DFT results

dissociation of adsorbed AlClI3 into AlI3* and Cl* on Al-terminated θ-CuAl2(001) / rev-vdW-DF2 (remark: this method missed its lab check; an adsorbate has partly split; no saddle was found on the path; the top lies below the separated reactants or products) / peak energy of the proposed reaction pathway with respect to the adsorbed reactant: -0.05 eV
loss of one Br atom from adsorbed SiBr2I2 to the surface, forming SiBrI2* and Br*, on Si-terminated Mo3Si(110) / rev-vdW-DF2 (remark: this method missed its lab check; no saddle, and the path may rise further) / peak energy of the proposed reaction pathway with respect to the adsorbed reactant: 0.24 eV / Ea,app along the proposed path (gas-phase reactant as reference): -2.10 eV
reaction Rh(PF3)* → Rh* + PF3* on Rh(111) precovered with 3.0 PF3 per nm², 1.01 nm² cell / rev-vdW-DF2 (remark: this method missed its lab check on clean surfaces' barriers; the layer rearranges into a higher form than its reference, and a lower one may exist; no saddle, and the path may rise further) / peak energy of the proposed reaction pathway with respect to the adsorbed reactant: 0.37 eV / maximum energy along the proposed path relative to the separately adsorbed products: 0.48 eV
the reaction CH3CCH2* → CH3CCH* + H* on Mo(110) / RPBE//rev-vdW-DF2 (remark: no saddle, as the path falls straight to the products; the top lies below the separated reactants or products) / peak energy of the proposed reaction pathway with respect to the adsorbed reactant: -0.08 eV
elementary step Al(CH3)2Cl2* → Al(CH3)2Cl* + Cl* on the Al-terminated (110) surface of γ-TiAl / r2SCAN+rVV10//rev-vdW-DF2 (remark: the same calculation in rev-vdW-DF2 missed its lab check; no saddle was found on the path; the slab's lower magnetic state isn't used) / peak energy of the proposed reaction pathway with respect to the adsorbed reactant: 0.34 eV
the reaction Co(CO)2(NO)* → Co(CO)2* + NO* on Co/Si-terminated CoSi(100) / RPBE//rev-vdW-DF2 (remark: no saddle was found on the path) / peak energy of the proposed reaction pathway with respect to the adsorbed reactant: 0.18 eV
dissociation of SiHBr2* into SiBr2* and H* on Si-terminated hexagonal MoSi2(10-11) / r2SCAN+rVV10//rev-vdW-DF2 (remark: the same calculation in rev-vdW-DF2 missed its lab check; the surface itself rearranges; no saddle, as the path falls straight to the products; the top lies below the separated reactants or products) / peak energy of the proposed reaction pathway with respect to the adsorbed reactant: -0.05 eV
the reaction Si2H6* → SiH3SiH2* + H* on Si-terminated C54-TiSi2(111) precovered with 4.4 CH3CH(CH3)O per nm², 1.36 nm² cell / RPBE//rev-vdW-DF2 (remark: the surface itself rearranges; the layer rearranges into a lower form than its reference; an adsorbed state may be short-lived; the layer has a lower arrangement that the search missed; counts from the reactant's rearranged layer; the top may be too high, as its layer is in a higher form than the reactant's; the search may have missed a lower arrangement of the layer; the barrier may be far too high, as the top wasn't joined to the reactant; no saddle, as the path falls straight to the products; further bonds break past the saddle; the reactant is unbound in this method, so this means little) / peak energy of the proposed reaction pathway with respect to the adsorbed reactant: 1.82 eV
reaction Ru(tmm)(CO)3* → Ru(tmm)(CO)2* + CO* on Ru(0001) precovered with 7.5 H per nm², 1.59 nm² cell, tmm: trimethylenemethane / RPBE//rev-vdW-DF2 (remark: an adsorbed state may be short-lived; no saddle, as the path falls straight to the products) / peak energy of the proposed reaction pathway with respect to the adsorbed reactant: 0.03 eV
fragmentation of surface-bound Al(CH3CH(CH2)CH3)Cl into AlCl and CH3CH(CH2)CH3 adsorbates on the aluminum-terminated (110) facet of Al3Ta / RPBE//rev-vdW-DF2 (remark: no saddle, and the path may rise further) / peak energy of the proposed reaction pathway with respect to the adsorbed reactant: 0.66 eV
dissociation of adsorbed AlF3 into adsorbed AlF2 and F on the Al/Ni-terminated NiAl(110) surface / optB88-vdW//rev-vdW-DF2 (remark: the same calculation in rev-vdW-DF2 missed its lab check; no saddle was found on the path; the top lies below the separated reactants or products) / peak energy of the proposed reaction pathway with respect to the adsorbed reactant: 0.69 eV / Ea,app along the proposed path (gas-phase reactant as reference): -1.26 eV
the reaction Ir(cyclo[CCH2CH2CHCHCH2CH2CH])(EtCp)* → Ir(EtCp)* + cyclo[CCH2CH2CHCHCH2CH2CH]* on Ir(111) / rev-vdW-DF2 (remark: this method missed its lab check; no saddle was found on the path) / peak energy of the proposed reaction pathway with respect to the adsorbed reactant: 1.37 eV
Al(C2H5)F2* dissociation into AlF2* and C2H5* on the Al/Co-terminated CoAl(110) surface / rev-vdW-DF2 (remark: this method missed its lab check; an earlier saddle may be higher; no saddle was found on the path) / peak energy of the proposed reaction pathway with respect to the adsorbed reactant: 0.14 eV / Ea,app along the proposed path (gas-phase reactant as reference): -1.62 eV
Ti(HI)NI3* dissociation into TiNI3* and HI* on the N/Ti-terminated TiN(100) surface / r2SCAN+rVV10//rev-vdW-DF2 (remark: the same calculation in rev-vdW-DF2 missed its lab check; no saddle was found on the path) / peak energy of the proposed reaction pathway with respect to the adsorbed reactant: 0.15 eV
reaction W(Cp)* → W* + (Cp)* on W(110) / optB88-vdW//rev-vdW-DF2 (remark: the same calculation in rev-vdW-DF2 missed its lab check; no saddle, and the path may rise further) / peak energy of the proposed reaction pathway with respect to the adsorbed reactant: 0.33 eV
adsorbed-state dissociation Al(CH3CH(CH2)CH3)F2* → AlF2* + CH3CH(CH2)CH3* on IrAl(110) terminated by both Al and Ir / RPBE//rev-vdW-DF2 (remark: an earlier saddle may be higher; no saddle was found on the path) / peak energy of the proposed reaction pathway with respect to the adsorbed reactant: 0.54 eV / Ea,app along the proposed path (gas-phase reactant as reference): -0.64 eV
the reaction Al(CH3)Cl2* → Al(CH3)Cl* + Cl* on Al/Rh-terminated RhAl(110) / RPBE//rev-vdW-DF2 (remark: no saddle was found on the path) / peak energy of the proposed reaction pathway with respect to the adsorbed reactant: 0.04 eV / Ea,app along the proposed path (gas-phase reactant as reference): -0.72 eV
Si3H8(ads) → SiH3SiH2(ads) + SiH3(ads) on NbSi2(10-12) with Si termination / rev-vdW-DF2 (remark: this method missed its lab check; it probably has a faster way to split; no saddle was found on the path) / peak energy of the proposed reaction pathway with respect to the adsorbed reactant: 0.00 eV / Ea,app along the proposed path (gas-phase reactant as reference): -1.53 eV
SiFI3(ads) → SiFI2(ads) + I(ads) on Si-terminated RhSi(011) (MnP type, axes b < a < c) / optB88-vdW//rev-vdW-DF2 (remark: the same calculation in rev-vdW-DF2 missed its lab check; no saddle, as the path falls straight to the products; the top lies below the separated reactants or products) / peak energy of the proposed reaction pathway with respect to the adsorbed reactant: -0.04 eV / Ea,app along the proposed path (gas-phase reactant as reference): -1.01 eV
Ni(CO)* dissociation to Ni* + CO* over Si-terminated NiSi2(111) / optB88-vdW//rev-vdW-DF2 (remark: the same calculation in rev-vdW-DF2 missed its lab check; no saddle was found on the path) / peak energy of the proposed reaction pathway with respect to the adsorbed reactant: 1.30 eV
reaction Ru(acac)* → Ru* + acac* on Al-terminated RuAl(100), acac: acetylacetonate / RPBE//rev-vdW-DF2 (remark: no saddle, and the path may rise further; the top lies below the separated reactants or products) / peak energy of the proposed reaction pathway with respect to the adsorbed reactant: 0.11 eV